Formula, Space group, Case, Theory, Result
Pt3Ag, No. 12, "neutral Pt-on-Ag antisite (Pt_Ag), simulation box of 36 atoms", HSE06, density of states within about 0.4 eV of the Fermi level 0.754 states/eV per atom
TaNb3C2N2, No. 187, "neutral Nb vacancy (V_Nb) (next to 6 N), simulation box of 32 atoms", HSE06, density of states within about 0.4 eV of the Fermi level 0.301 states/eV per atom
CrPd14Te, No. 123, -, SOGGA, density of states within about 0.4 eV of the Fermi level 1.248 states/eV per atom; spin polarisation near the Fermi level 17.71 %; largest spin moment on one atom 2.887 μB
In4AlN3P2, No. 160, "C-for-N substitution (C_N) (next to 4 In), dopant: C, 11.1%", r2SCAN, density of states within about 0.4 eV of the Fermi level 0.092 states/eV per atom